DFT results

| crystal | space group | case | method | remark | A_iso(¹⁷⁷Hf) [MHz] | axial part (A∥ − A_iso)/2 of the ¹⁷⁷Hf hyperfine tensor [MHz] |
|---|---|---|---|---|---|---|
| monoclinic HfO2 | P21/c | S on O's site next to Ta on Hf's site, charge -1, spin 1, on the O site with 3 Hf at a mean 2.08 Å, about C1 symmetry, nucleus: Hf with 6 O at 2.04 to 2.34 Å and 1 S at 2.37 Å, 4.41 Å from the atom with the most spin | DFT-HSE06 | hardly checked against measurements for such a metal; the isotropic part lacks core polarization | 10.6 | 0.56 |
| HfZrO4 | Pc | V_Hf-W_Hf associate, polar orthorhombic phase, Hf and Zr in alternate (001) planes, charge -3, spin 1/2, about C1 symmetry, nucleus: Hf with 7 O at 2.07 to 2.21 Å, 3.75 Å from the atom with the most spin | DFT-HSE06 | hardly checked against measurements for such a metal; the isotropic part lacks core polarization | 2.73 | 0.29 |
| HfSiO4 | I41/amd | Fe_Hf, charge +1, spin 7/2, about C1 symmetry, nucleus: Hf with 8 O at 2.06 to 2.30 Å, 3.84 Å from the atom with the most spin | PBEsol on HSE06 geometries | hardly checked against measurements for such a metal; not a gapped ground state in this method; the isotropic part lacks core polarization | -1.74 | -0.10 |